Computed values

- SnCuPdRh in I$\bar{4}$m2: r²SCAN theoretical density 10.89 g/cm3, atomisation energy per atom 4.55 eV/atom, total density of states (TDOS) at E$_F$ 0.266 per eV per atom
- cubic antiperovskite BiBa$_3$N, (110) surface, a different cut: r²SCAN+rVV10 surface energy γ 1.0 J/m²